First-principles data

FeZn5Cd (Ama2)
functional: SevenNet-l3i5 (machine-learned potential)
remark: without LO-TO splitting
highest zone-center phonon: 263 cm⁻¹

PdCoIn4 (No. 123)
functional: PBEsol
remark: without LO-TO splitting
highest zone-center phonon: 196 cm⁻¹

AuNi2IO6 (No. 146)
functional: PBEsol
remark: without LO-TO splitting
highest zone-center phonon: 512 cm⁻¹

WMoO5 (Pmma)
functional: PET-MAD-S 1.6 (machine-learned potential)
remark: without LO-TO splitting
highest zone-center phonon: 700 cm⁻¹

KGeP (No. 160)
functional: PBEsol
remark: without LO-TO splitting
highest zone-center phonon: 353 cm⁻¹

CoRh (Pnma)
functional: PET-OMat-S (machine-learned potential)
remark: without LO-TO splitting
highest zone-center phonon: 242 cm⁻¹

ScCoCuSn (No. 216)
functional: PBEsol
remark: without LO-TO splitting
highest zone-center phonon: 249 cm⁻¹

Ru7Ir (I4/mmm)
functional: SevenNet-0 (machine-learned potential)
remark: without LO-TO splitting
highest zone-center phonon: 185 cm⁻¹

Pt6Al (No. 148)
functional: PET-OMat-S (machine-learned potential)
remark: without LO-TO splitting
highest zone-center phonon: 300 cm⁻¹

Sc2Ir3PdSi4 (No. 115)
functional: SevenNet-0 (machine-learned potential)
remark: without LO-TO splitting
highest zone-center phonon: 429 cm⁻¹

diindium monoxide (In2O), sheet
functional: CHGNet 0.3.0+D3(BJ) (machine-learned potential)
remark: without LO-TO splitting
highest zone-center phonon: 150 cm⁻¹

CaHgAs (No. 12)
functional: SevenNet-l3i5+D3(BJ) (machine-learned potential)
remark: without LO-TO splitting
highest zone-center phonon: 184 cm⁻¹

Au2Pd2SnBi (Cmcm)
functional: PET-OMat-S (machine-learned potential)
remark: without LO-TO splitting
highest zone-center phonon: 166 cm⁻¹

AuCdAlTe3 (No. 8)
functional: PBEsol
remark: without LO-TO splitting
highest zone-center phonon: 317 cm⁻¹

Sr2SbI (No. 166)
functional: PET-OMat-S (machine-learned potential)
remark: without LO-TO splitting
highest zone-center phonon: 130 cm⁻¹

La3Al15Zr5O37 (No. 9)
functional: MACE-MPA-0 (machine-learned potential)
remark: without LO-TO splitting
highest zone-center phonon: 894 cm⁻¹